Computed values

* 2H-MoS2 (space group P63/mmc), N on S's site next to Re on Mo's site, 2H polytype, at the measured lattice, charge 0, Cs symmetry: r2SCAN N-Re bond distance at the defect site 2.014 Å, net integrated spin magnetization 0 μ_B